{"compound": "MgScPtSi", "space_group": "P63mc, #186", "system": "-3% axial strain in the [1-100] direction", "method": "DFT-PBEsol", "average Poisson strain [%]": 0.981}
{"compound": "Co2Ni2CuPd", "space_group": "P3m1", "system": "-1% uniaxial strain along [0001]", "method": "DFT-PBE", "average Poisson strain [%]": 0.243}
{"compound": "Hf3Zr2C5", "space_group": "R-3m, #166", "system": "+2% axial strain in the [0001] direction", "method": "DFT-PBEsol", "average Poisson strain [%]": -0.426}
{"compound": "MgCd5Se3Te3", "space_group": "P3m1, #156", "system": "+0.5% axial strain in the [0001] direction", "method": "DFT-PBEsol", "average Poisson strain [%]": -0.152}
{"compound": "HfTaS3Se", "space_group": "P3m1, #156", "system": "-2.25% axial strain in the [1-100] direction", "method": "PBE+D3(BJ)", "average Poisson strain [%]": 0.393}
{"compound": "GaAlCO", "space_group": "P3m1, #156", "system": "+2.4% axial strain in the [0001] direction", "method": "DFT-PBEsol", "average Poisson strain [%]": -0.479}
{"compound": "SnGeSi6", "space_group": "P-42m", "system": "+2.25% uniaxial strain along [110]", "method": "DFT-PBE", "average Poisson strain [%]": -0.470}
{"compound": "Ba2AgAuBi2", "space_group": "P-6m2, #187", "system": "-3% axial strain in the [0001] direction", "method": "DFT (LDA)", "average Poisson strain [%]": 0.503}
{"compound": "TiSn2S2Se4", "space_group": "P3m1, #156", "system": "-2% axial strain in the [11-20] direction", "method": "PBE+D3(BJ)", "average Poisson strain [%]": 0.516}
{"compound": "CuPt-ordered Ga2AsSb", "system": "-1% axial strain in the [0001] direction", "method": "DFT-PBEsol", "average Poisson strain [%]": 0.211}
{"compound": "Cd4SSeTe2", "space_group": "P3m1", "system": "+1% uniaxial strain along [0001]", "method": "DFT-PBEsol", "average Poisson strain [%]": -0.318}
{"compound": "TiO2", "space_group": "P3121", "system": "-0.5% uniaxial strain along [11-20]", "method": "DFT-r2SCAN", "average Poisson strain [%]": 0.189}
{"compound": "AlSc3O6", "space_group": "R3, #146", "system": "-1.5% axial strain in the [0001] direction", "method": "DFT-PBE", "average Poisson strain [%]": 0.340}
{"compound": "Co6PtNi", "space_group": "P-6m2, #187", "system": "-0.8% axial strain in the [0001] direction", "method": "DFT-PBEsol", "average Poisson strain [%]": 0.202}
{"compound": "Cu2CdSnO4", "space_group": "P-3m1, #164", "system": "-1% axial strain in the [1-100] direction", "method": "DFT-PBEsol", "average Poisson strain [%]": 0.277}
{"compound": "Hf2Zr2C3N", "space_group": "R3m", "system": "-0.75% uniaxial strain along [0001]", "method": "DFT-PBE", "average Poisson strain [%]": 0.156}